First-principles data

Formula; Symmetry; Case; Functional; Remark; Result
Ga4AsP3; P-43m; -; SCAN; doubtful: the cell isn't fully relaxed; cell volume per atom 20.8 A^3/atom
rhombohedral Ga2NAs; R3m; -; DFT-PBEsol; -; "a-axis lattice constant 3.575 Å; unit-cell edge length c 18.07 Å"
In2SeS; P-3m1; sheet, 3 layers; GLLB-SC; -; theoretical minimum direct energy gap 1.874 eV
Mg3PAs; Cmme; -; DFT-PBEsol; -; cell volume per atom 22.4 A^3/atom
hexagonal Mn3Ir; P63/mmc; neutral Mn antisite on the Ir site, supercell size: 24 atoms; DFT-PBE; doubtful: the run may have ended in a false, metastable or unconverged electronic or spin state; "near-Fermi-level density of states (DOS, window half-width ≈ 0.4 eV) 1.207 states/eV per atom; net μ_spin per cell 0.016 μB; max. atomic spin moment ms 0.095 μB"
monoclinic ordered Ge0.25Si0.75; C2/m; -; MACE-MPA-0 (machine-learned potential); -; ΔHf 0.01 eV atom⁻¹
ordered Al0.5Ga0.5Te0.25Se0.25S0.5; -; nanosheet; HSE06@PBE; doubtful; ionisation energy 5.89 eV
trigonal GaAl2AsSb2(11-20); P3m1; 8.6-Å-thick slab; DFT-PBEsol; -; ionisation energy 4.92 eV
monoclinic Ga3Te2Se; Cm; -; PBE+D3(BJ); -; cell volume per atom 28.0 A^3/atom
rhombohedral Co2Ni2Cu(10-11); R-3m; 6.4-Å-thick slab; r2SCAN+rVV10; -; "near-Fermi-level density of states (DOS, window half-width ≈ 0.2 eV) 0.770 states/eV per atom; electron spin polarization in an energy window around EF -60.64 %; max. atomic spin moment ms 2.060 μB"
Ca3Hf3Sn2C2; P-4m2; -; SCAN; doubtful: it includes the strain energy of another functional's geometry; ΔHf -0.40 eV atom⁻¹
monoclinic ZrTi5N6(100); C2/m; 6.4-Å-thick slab; r2SCAN+rVV10; -; near-Fermi-level density of states (DOS, window half-width ≈ 0.2 eV) 0.363 states/eV per atom
wurtzite BP; P63mc; (10-10) surface, 13.8 Å film; rSCAN; -; ionisation energy 5.14 eV
InAl3N4; Pm; -; DFT-PBE; -; "a-axis lattice constant 5.233 Å; lattice constant b 3.221 Å; unit-cell edge length c 5.631 Å"
hexagonal ordered Na0.75Li0.25S; P-6m2; -; PET-OMAD-S (machine-learned potential); -; cell volume per atom 20.5 A^3/atom
cubic MgMnRh4O8; F-43m; -; MACE-MPA-0 (machine-learned potential); -; "isotropic shear modulus μ (Hill approximation) 35.93 GPa; VRH Young's modulus 100.5 GPa; ω_max(Γ) of the simulation cell 564.9 cm⁻¹; enthalpy of mixing ΔH_mix from the Fd-3m end members MgRh2O4 and MnRh2O4 3.471 meV atom⁻¹"